Computed values

At the DFT-PBEsol level, randomly distributed substitutional Sn on Si sites in titanium disilicide in Fddd (11.9 per 100 lattice sites, or 18% of the Si sites) shows a shortest distance from Sn to the nearest Sn of 2.73 Å, a shortest distance from Sn to the nearest Ti of 2.59 Å, a shortest distance from Sn to the nearest Si of 2.58 Å, a shortest distance from Ti to the nearest Ti of 3.02 Å, a shortest distance from Ti to the nearest Si of 2.48 Å and a shortest distance from Si to the nearest Si of 2.42 Å.